Computed values

At the PBEsol level, As₄S₃Y₈ in C2/m shows a net magnetization of 0.00 μB/atom.
According to r²SCAN, CoO₅RuSr in P2₁/c has a net magnetization of 0.00 μB/atom.
According to r²SCAN, F₄₀GeMg₇Sb₈ in P1 has a net magnetization of 0.00 μB/atom.
At the r²SCAN level, GeHfNb in Pnma shows a net magnetization of 0.00 μB/atom.
At the r²SCAN level, AlCuPd₃ in Cmmm shows a net magnetization of 0.00 μB/atom.
According to r²SCAN, Au₂CoO₅ in P1̄ (remark: the magnetic order is undecided) has a net magnetization of 0.38 μB/atom.
At the r²SCAN level, CoNi₆Zr₂ in C2/m (remark: the magnetic order is undecided) shows a net magnetization of 0.25 μB/atom.
According to r²SCAN+rVV10, norsethite barium magnesium carbonate in R3̄c has a net magnetization of 0.00 μB/atom.